We ran r²SCAN on HSE06 geometries on the (W_Hf–V_O) defect complex in ordered Hf₀.₅Zr₀.₅O₂ (Pc, No. 7) (polar orthorhombic phase, Hf and Zr in alternate (001) planes, charge 0, spin 1, on the O site with 2 Hf and 2 Zr at a mean 2.19 Å, about C1 symmetry, nucleus: Zr with 6 O at 2.07 to 2.21 Å, 3.33 Å from the atom with the most spin) (remark: hardly checked against measurements for such a metal; the isotropic part lacks core polarization; in a test radical the isotropic part was over 25% off the all-electron value) and found that its ⁹¹Zr dipolar hyperfine term T (A∥ = a_iso + 2T) is 1.09 MHz.
We ran DD-PBE0 on HSE06 geometries on the (C_O–Sc_Zr) defect complex in monoclinic ZrO₂ (P2₁/c, No. 14) (charge +1, spin 1, on the O site with 3 Zr at a mean 2.09 Å, about C1 symmetry, nucleus: Zr with 6 O at 2.04 to 2.33 Å and 1 C at 2.46 Å, 2.46 Å from the atom with the most spin) (remark: the isotropic part lacks core polarization) and found that its ⁹¹Zr dipolar hyperfine term T (A∥ = a_iso + 2T) is -5.35 MHz.